DFT results

Ni at the bcc Mo Σ13 (431)[1̄11] symmetric tilt boundary, Mo substitutional site, 1.7 Å off the boundary plane, 1 solute/1.01 nm² | r²SCAN (remark: this method missed its lab check) | segregation energy ΔE_seg from a bulk Mo substitutional site (negative if bound): -0.58 eV
antimony segregated at the Mo(001)∥TiN(001) coincidence interface, solute coverage 1 atom per 0.79 nm², 8:9 coincidence cell, 45° rotation, TiN strained -0.7% and -0.7% | GGA-PBEsol (remark: not checked against measurements; an idealized interface, with no sites tried inside the TiN) | lowest segregation energy, referenced to a substitutional site in bulk Mo (negative values favour segregation): -1.43 eV
Ni solute at the CSL-matched Mo(110)‖Ti(0001) interface, substitution at the Mo site under greatest compression, one solute per 1.05 nm², 15:14 surface-cell ratio, relative rotation 0.4°, Ti under 1.4% and -0.6% strain | r²SCAN (remark: not checked against measurements; an idealized interface, with no sites tried inside the Ti; the partner has distorted; may depend strongly on the coverage) | segregation energy ΔE_seg from a bulk Mo substitutional site (negative if bound): 0.08 eV